Computed values

crystal; space group; case; functional; remark; result
MoWTa2O11; No. 160; 2D sheet, 2 layers; HLE17; doubtful; electron affinity χ 8.1 eV
ZnCdS2; No. 25; neutral missing cadmium atom (site 2 of 2), 24-atom cell, from the pure elements; LDA; doubtful: it includes the strain energy of another functional's geometry; E_form 4.2 eV